{"compound": "GeS", "space_group": "P2₁/m, No. 11", "method": "r²SCAN+rVV10 shifted to the HSE06 gap", "calculated onset above band gap [eV]": 0.37, "onset of direct absorption at 10 per μm [eV]": 1.80, "efficiency of an ideal solar cell 0.5 μm thick by direct absorption [%]": 9.8}
{"compound": "Ag₃SnSb", "space_group": "P2₁/m, No. 11", "method": "r2SCAN", "reflectance (450 nm) [%]": 66, "reflectance (550 nm) [%]": 72, "reflectance (633 nm) [%]": 73, "reflectance (650 nm) [%]": 74}
{"compound": "CaPdCuP2", "space_group": "I-4m2", "method": "r2SCAN", "electrons per atom (filled shells, Pd 4d)": 9.3, "band centre from the Fermi level (filled shells, Pd 4d) [eV]": -3.90, "electrons per atom (filled shells, Cu 3d)": 9.7, "band centre from the Fermi level (filled shells, Cu 3d) [eV]": -3.51, "electrons per atom (filled shells, P 3p)": 4.1, "band centre from the Fermi level (filled shells, P 3p) [eV]": -4.60}
{"compound": "YI₄", "space_group": "C2/m, No. 12", "method": "r²SCAN+rVV10", "mean Bader charge (Y) [e]": 1.97, "mean Bader charge (I) [e]": -0.49}
{"compound": "Ni₆PdPt₁₂", "space_group": "R3̄, No. 148", "method": "r2SCAN", "sizes of spin moments (with spin-orbit coupling, Ni) [μB]": 1.00, "sizes of spin moments (with spin-orbit coupling, Pd) [μB]": 0.15, "sizes of spin moments (with spin-orbit coupling, Pt) [μB]": 0.29, "net spin moment (with spin-orbit coupling) [μB per formula unit]": 9.13}
{"compound": "Zr5Ru6Ga", "space_group": "Immm", "method": "r2SCAN", "electrons per atom (filled shells, Ga 4p)": 2.2, "band centre from the Fermi level (filled shells, Ga 4p) [eV]": -3.34}
{"compound": "Y₆Co₂Pt", "space_group": "Immm, No. 71", "method": "r2SCAN", "electrons per atom (filled shells, Y 4d)": 2.1, "band centre from the Fermi level (filled shells, Y 4d) [eV]": -1.59, "electrons per atom (filled shells, Co 3d)": 7.9, "band centre from the Fermi level (filled shells, Co 3d) [eV]": -1.79, "electrons per atom (filled shells, Pt 5d)": 9.0, "band centre from the Fermi level (filled shells, Pt 5d) [eV]": -3.44}
{"compound": "SrRh₄As₃", "space_group": "P4/mmm, No. 123", "method": "r2SCAN", "volume [Å³/atom]": 18}